Calculated properties

[ωB97X-D3(BJ)] gaseous ZnH(NHtBu)⁻, doublet, anion of: (tert-butylamido)hydridozinc (remark: the ion is at best metastable): Hirshfeld charge q(Zn) = -0.20 e, Hirshfeld partial charge on the terminal hydrogen bound to the central zinc = -0.25 e, Hirshfeld charge on the tert-butylamido ligand = -0.54 e, Hirshfeld spin density on Zn = 0.81, Hirshfeld spin on the terminal H bound directly to the central Zn = 0.07, Hirshfeld spin population on the tert-butylamido ligand = 0.12
[ωB97X-D3(BJ)] gaseous ZnMe2(NMe3)⁺, doublet, cation of: dimethyl(trimethylamine)zinc: Hirshfeld charge q(Zn) = 0.54 e, Hirshfeld charge q of the least positively charged methyl ligand = -0.09 e, maximum Hirshfeld charge on a single methyl ligand = 0.13 e, Hirshfeld charge on the trimethylamine ligand = 0.42 e, Hirshfeld spin density on Zn = 0.13, lowest net spin Nα − Nβ on one Me ligand (Hirshfeld partitioning) = 0.17
[ωB97X-D3(BJ)] gaseous Zn(dmae)2⁺, doublet, rearranged, cation of: bis(2-dimethylaminoethoxo)zinc: Hirshfeld charge q(Zn) = 0.56 e, Hirshfeld spin density on Zn = 0.01
[ωB97X-D3(BJ)] gaseous ZnEt(OSiMe3)⁻, doublet, anion of: ethyl(trimethylsiloxo)zinc (remark: the ion is at best metastable): Hirshfeld charge q(Zn) = 0.06 e, Hirshfeld charge on the ethyl group = -0.41 e, Hirshfeld charge on the trimethylsiloxo ligand = -0.65 e, Hirshfeld spin density on Zn = 0.72, Hirshfeld spin density on the ethyl group = 0.16, Hirshfeld spin population on the trimethylsiloxo ligand = 0.12